Computed values

m-ZrO2, Ar_i defect
functional: HSE06
remark: the carriers may be the host's own; a lower state may be missing; the host's gap may be too narrow; this method missed its lab check
ε(2+/0) − Ev: 1.75 eV
Ec − ε(2+/0): 3.52 eV
ε(0/−) − Ev: 4.96 eV
Ec − ε(0/−): 0.31 eV

polar o-phase (Pca21) HfO2 containing uncompensated O vacancies at a site concentration of 1.56%, σ = 0, Hf32O63 supercell
functional: r2SCAN+rVV10
remark: not checked against measurements
unit-cell dimension a: 5.230 Å
unit-cell edge b: 5.017 Å
c lattice parameter: 5.035 Å

gaseous tantalum pentachloride (TaCl5), Cl atom (bonded to Ta; Cl-Ta 2.32 Å; one of 2 alike), free molecule
functional: r2SCAN on r2SCAN+rVV10 geometries
ground-state Bader charge of Cl: -0.52 e
atoms-in-molecules (AIM) charge on Cl with the core vacancy present and its charge counted: 0.10 e

a 3-atom Al cluster on monolayer WS2, lowest form found, unreacted with the surface
functional: r2SCAN+rVV10
remark: this method missed its lab check
energy released per atom when isolated adatoms aggregate into the cluster (positive if exothermic): 0.68 eV
energy to remove one atom from the cluster as an isolated adatom: 1.31 eV
E_f/atom, referenced to the bulk metal: 1.96 eV
Eb = (E_slab + n E_atom − E_cluster/slab)/n: 1.78 eV

ZnInGaO4 in No. 160, Fe_Ga defect
functional: r2SCAN
minimum Fe–O interatomic distance in charge state +1: 1.85 Å
off-center distance of the Fe dopant, charge state +1: 0.02 Å
minimum Fe–O interatomic distance in charge state 0: 1.92 Å
off-center distance of the Fe dopant, charge state 0: 0.01 Å

Sr-doped polar orthorhombic Hf0.5Zr0.5O2 (Pca2₁) with Sr on 3.12% of cation sites and charge-compensating vacancies on 1.56% of O sites, no applied stress, one SQS realization with cell contents Zr16Hf15SrO63
functional: PBEsol
remark: not checked against measurements
isotropic aggregate bulk modulus, (KV + KR)/2: 204 GPa
shear modulus G (VRH): 101 GPa

gas-phase ion-pair formation e⁻ + Zr(NH2)2(NMe2) → Zr(NH2)(NMe2)⁺ + NH2⁻ + e⁻
functional: PBE0-D3(BJ)//ωB97X-D3(BJ)
remark: not checked against measurements
thermodynamic threshold (T = 0 K): 9.50 eV

dried non-crystalline SiO2 with strained, surface-exposed Si and free OH at an areal density of 1.4 nm⁻², O atom (in C2H3O2; bonded to C) of reacted acetic acid (split into C2H3O2 (on Si) and H (on O)), at a coverage of 0.69/nm²
functional: HSE06 ΔSCF on r2SCAN+rVV10 geometries
remark: its lab check passed, but had no case like this; one small patch, and a learned potential made the glass; the surface is metastable, as it has a lower form; other products may be lower
EB(O 1s) (adsorbate-free surface E_vac = 0, calibrated to one experimental line): 538.15 eV
ΔBE(O 1s) vs. the substrate peak: -0.01 eV

decomposition of adsorbed CH2CNC to adsorbed CH2C and adsorbed CN on the Co(0001) surface
functional: optB88-vdW//rev-vdW-DF2
remark: not checked against measurements
reaction energy relative to isolated adsorbed species, without coadsorbate interactions: -0.85 eV

Sc-doped wurtzite AlN with Sc on 25% of cation sites, (0001) film, εxx = εyy = -3%, single SQS cell (Al36Sc12N48), lowest unconstrained switching pathway found, 48 f.u. switched
functional: r2SCAN+rVV10
saddle-point volume per cation site: 22.29 Å^3
transition-state c/a ratio: 1.689
calculated Eg (at the transition state): 3.95 eV

hexagonal La2O3 in P-3m1, vacancy of O, charge -1, spin 1/2, on the O site with 6 La at a mean 2.73 Å, about C3v symmetry, nucleus: La with 7 O at 2.31 to 2.75 Å, 3.98 Å from the atom with the most spin, mean of 3 alike
functional: HSE06
remark: hardly checked against measurements for such a metal; this charge is never the stable one; the defect's images may have set the spin's place; the orbital term is left out, and may be large; the isotropic part lacks core polarization
smallest-magnitude principal value of the ¹³⁹La hyperfine tensor: 13.5 MHz
¹³⁹La A-tensor principal component (intermediate in magnitude): 13.9 MHz
lanthanum-139 principal hyperfine constant Azz (largest in magnitude): 14.6 MHz

otherwise hydrogen-terminated Si(001) 2x1 surface, reaction Ge2H6(g) → GeH3* + GeH3* (dissociative adsorption) at neighbouring atoms of two dimers in one row (bare Ge and bare Ge), lateral cell area of 2.36 nm²
functional: RPBE//r2SCAN+rVV10
remark: r2SCAN+rVV10 missed its lab check on barriers
activation energy with respect to the adsorbed reactant: 0.65 eV
transition-state energy relative to the separated reactants: 0.78 eV
reverse barrier: 2.41 eV
effective energy barrier (largest climb from any state to any later state on the path): 0.78 eV